First-principles data

Compound; Space group; Case; Theory; Remark; Highest zone-center phonon frequency [cm⁻¹]
Ti4PAsBiSb; P2/m; -1.5% biaxial strain in the (001) plane; MACE-MPA-0 (machine-learned potential); without LO-TO splitting; 402
VTi3C4; I4/mmm; -; PBEsol; without LO-TO splitting; 686
Pb3BeN2O; P4/mmm; -; r²SCAN; without LO-TO splitting; 1180
Ga2Se3; I41md; biaxially strained by -1.2% in the (001) plane; PBEsol; without LO-TO splitting; 305
AlPN2; P-4m2; -; PBEsol; without LO-TO splitting; 579
Re2STe3; P-3m1; -; r²SCAN+rVV10; without LO-TO splitting; 355
Ba2PbF6; Immm; -0.8% biaxial strain in the (010) plane; HSE06; without LO-TO splitting; 309
Sr3CuAg2As3; R32; -1% biaxial strain in the (10-10) plane; PBEsol; without LO-TO splitting; 230
BaSrCaFeS6; F-43m; -; HSE06; without LO-TO splitting; 378
In3PAsSb; Cm; -; r²SCAN; without LO-TO splitting; 303
Cd3ZnTe4; Amm2; -; vdW-DF-C09; without LO-TO splitting; 179
SrSnS2; P21/m; -; r²SCAN; without LO-TO splitting; 252
CdZn3SSe3; P3m1; with the lattice vectors of MgZn3SSe3; PBEsol; without LO-TO splitting; 320
Ga4PN2Sb; P-4m2; -; HSE06; without LO-TO splitting; 527
ScAsS2; C2/c; -; SevenNet-0 (machine-learned potential); "doubtful: it relaxed to a cell whose proportions differ from the given one's by over 8%; without LO-TO splitting"; 303
TiSiO4; Cmmm; -; PET-OMAD-S (machine-learned potential); without LO-TO splitting; 840